DFT results

formula	method	remark	adsorption energy relative to the free atom (negative = bound) [eV]
isolated Co adatom on one Pd layer pseudomorphic with Ru(0001)	RPBE	the same calculation in r2SCAN+rVV10 missed its lab check on metal adatoms; the added element's arrangement is assumed	-2.503
single molybdenum adatom on copper (110) subjected to 1.5% in-plane biaxial compression	RPBE	the same calculation in r2SCAN+rVV10 missed its lab check on metal adatoms; the adatom is metastable, as it's lower once it enters or rearranges the surface; functionals disagree on its spin	-2.555
individual Cu adatom on Rh(111) at +3% (tensile) in-plane biaxial strain	RPBE	the same calculation in r2SCAN+rVV10 missed its lab check on metal adatoms; the program warned about an electronic state	-2.610
isolated Cu adatom on Mo(110) with 25% Ge in the top layer	PBEsol	the same calculation in r2SCAN+rVV10 missed its lab check on metal adatoms; the added element's arrangement is assumed	-3.441
single rhodium atom on the (110) face of tungsten	RPBE	the same calculation in r2SCAN+rVV10 missed its lab check on metal adatoms	-5.835
Ir adatom (single) on Ir(111), top layer Ir_3Si in composition	r2SCAN+rVV10	this method missed its lab check on metal adatoms; the program warned about an electronic state; the added element's arrangement is assumed	-6.259